{"compound": "chalcopyrite zinc tin nitride", "system": "+2% [001] uniaxial strain, lateral dimensions fixed", "method": "PBEsol", "strain energy [meV/atom]": 3.190, "uniaxial normal stress (compression negative) [GPa]": 4.108}